Simulation summary

| Formula | Symmetry | System | Method | Remark | ΔEf [eV] |
|---|---|---|---|---|---|
| PtNi2Si3 | R3m | neutral antisite Si on the Pt sublattice, 24-atom cell, from the pure elements | DFT-PBEsol | - | 0.26 |
| Zr2Ti2Se5Te3 | P1 | neutral Zr vacancy defect (next to 4 Se and 2 Te), 36-atom cell, from the pure elements | r²SCAN+D3(BJ) | doubtful: it includes the strain energy of another functional's geometry | 5.60 |
| Zr3Co2Cu3 | P31m | neutral C interstitial, 24-atom cell, from the pure elements | PET-OMat-S (machine-learned potential) | - | 0.68 |
| Sr2CaMoN4 | Pmn21 | neutral Sr interstitial, 32-atom cell, from the pure elements | PET-OMat-S (machine-learned potential) | - | 2.30 |
| PdAu12Ag3 | P4/mmm | neutral Pd interstitial, 32-atom cell, from the pure elements | DFT (r2SCAN) | - | 3.30 |
| Nb2Te3 | P21/m | neutral Te vacancy defect (3-fold site), 30-atom cell, Te-rich | DFT-PBEsol | doubtful: it relaxed to a cell whose proportions differ from the given one's by over 8% | 2.83 |
| GdZnAsO | P4/nmm | neutral Zn-on-As antisite, 32-atom cell, from the pure elements | hybrid DFT (HSE06) | doubtful: it includes the strain energy of another functional's geometry | 3.04 |
| antiperovskite Ca3TlN | - | neutral antisite Ca on the Tl sublattice, 40-atom cell, from the pure elements | DFT (r2SCAN) | doubtful | 1.87 |
| BaCu2O3 | Cmmm | neutral O vacancy defect (3-fold site), 36-atom cell, from the pure elements | MACE-MPA-0 (machine-learned potential) | - | 2.06 |
| W2GaSi3 | P4mm | neutral antisite W on the Ga sublattice, 24-atom cell, from the pure elements | DFT (r2SCAN) | - | 1.54 |
| HfNb3C2N2 | Cm | neutral C-on-N antisite (next to 2 Hf and 4 Nb), 32-atom cell, from the pure elements | DFT (r2SCAN) | - | 1.57 |
| NaAuPbSe2 | P-1 | neutral Se interstitial, 30-atom cell, from the pure elements | DFT (r2SCAN) | - | 0.98 |
| LiF2H | P63/mmc | neutral F vacancy, 32-atom cell, from the pure elements | DFT (r2SCAN) | - | 6.57 |
| RbAuI4O12 | P1 | neutral Au interstitial, 36-atom cell, from the pure elements | DFT-PBEsol | doubtful: it relaxed to a cell whose proportions differ from the given one's by over 8% | 1.51 |
| HfZr2TaN4 | P3m1 | neutral N vacancy defect (next to 3 Hf and 3 Zr), 32-atom cell, from the pure elements | DFT-PBEsol | - | 3.57 |
| PtPd4Se8 | R-3m | neutral Pd vacancy defect (site 2 of 2), 52-atom cell, from the pure elements | DFT (r2SCAN) | - | 2.78 |